First-principles data

| formula | space group | system | theory | remark | result |
|---|---|---|---|---|---|
| β-gallium oxide | - | bismuth-for-gallium substitution, neutral defects on octahedrally coordinated Ga sites at 1×10²⁰ cm⁻³ | PBEsol (partly with r2SCAN force constants) + T-matrix and Boltzmann transport | the same calculation in r2SCAN missed its lab check | mean defect scattering rate of 1.5 THz phonons 150 ns⁻¹; mean defect scattering rate of 2 THz phonons 120 ns⁻¹; mean defect scattering rate of 3 THz phonons 110 ns⁻¹; mean defect scattering rate of 4 THz phonons 71 ns⁻¹; mean defect scattering rate of 6 THz phonons 79 ns⁻¹ |
| 4H-silicon carbide | - | tantalum-for-carbon substitution, 4H phase, k site of the C sublattice, net charge +3, off-center relaxation of Ta to a vacancy–interstitial-type geometry, N_def = 1 x 10^20 cm^-3, no phonon scattering by free electrons or holes | HSE06 (partly with r2SCAN force constants) + T-matrix and Boltzmann transport | the same calculation in r2SCAN missed its lab check on dopants that give free carriers; the defect's scattering is probably a little low; from a small supercell, whose images affect the defect strongly | mean defect scattering rate of 2 THz phonons 5.2 ns⁻¹; mean defect scattering rate of 3 THz phonons 120 ns⁻¹; mean defect scattering rate of 4 THz phonons 580 ns⁻¹; mean defect scattering rate of 6 THz phonons 310 ns⁻¹; mean defect scattering rate of 8 THz phonons 230 ns⁻¹; mean defect scattering rate of 12 THz phonons 230 ns⁻¹ |
| α-alumina | R3̄c | zirconium-for-aluminum substitution, neutral charge state, 1 unpaired electron, defect concentration 1 × 10²⁰ cm⁻³ | PBEsol (partly with r2SCAN force constants) + T-matrix and Boltzmann transport | the same calculation in r2SCAN missed its lab check; leaves out scattering by the defect's spin or reorientation; sensitive to a small gap between the defect's levels | mean defect scattering rate of 2 THz phonons 2.4 ns⁻¹; mean defect scattering rate of 3 THz phonons 22 ns⁻¹; mean defect scattering rate of 4 THz phonons 250 ns⁻¹; mean defect scattering rate of 6 THz phonons 200 ns⁻¹; mean defect scattering rate of 8 THz phonons 140 ns⁻¹; mean defect scattering rate of 12 THz phonons 150 ns⁻¹ |
| MgO | Fm-3m | Zr on Mg's site, charge +1, 1 unpaired electron, no free-carrier scattering, 1e20 defects/cm³ | HSE06 (partly with r2SCAN force constants) + T-matrix and Boltzmann transport | the same calculation in r2SCAN missed its lab check on dopants that give free carriers; the defect's scattering is probably a little low; leaves out scattering by the defect's spin or reorientation | mean defect scattering rate of 2 THz phonons 0.95 ns⁻¹; mean defect scattering rate of 3 THz phonons 5.4 ns⁻¹; mean defect scattering rate of 4 THz phonons 29 ns⁻¹; mean defect scattering rate of 6 THz phonons 180 ns⁻¹; mean defect scattering rate of 8 THz phonons 89 ns⁻¹; mean defect scattering rate of 12 THz phonons 170 ns⁻¹ |
| rhombohedral ZnInGaO₄ (indium gallium zinc oxide) | R3m | arsenic-for-indium substitution, ordered model, q = +2, n_def = 1×10²⁰ cm⁻³, without phonon-carrier scattering | r2SCAN + T-matrix and Boltzmann transport | this method missed its lab check on dopants that give free carriers; the defect's scattering is probably a little low; the real, disordered material conducts heat much less well | mean defect scattering rate of 0.5 THz phonons 0.024 ns⁻¹; mean defect scattering rate of 1 THz phonons 0.35 ns⁻¹; mean defect scattering rate of 1.5 THz phonons 1.7 ns⁻¹; mean defect scattering rate of 2 THz phonons 5.0 ns⁻¹ |
| ZnTe | F-43m | C on Te's site, charge -2, no free-carrier scattering, 1e20 defects/cm³ | PBEsol (partly with r2SCAN force constants) + T-matrix and Boltzmann transport | the same calculation in r2SCAN missed its lab check on dopants that give free carriers; the defect's scattering is probably a little low | mean defect scattering rate of 0.5 THz phonons 0.16 ns⁻¹; mean defect scattering rate of 1 THz phonons 3.1 ns⁻¹; mean defect scattering rate of 1.5 THz phonons 40 ns⁻¹; mean defect scattering rate of 2 THz phonons 87 ns⁻¹ |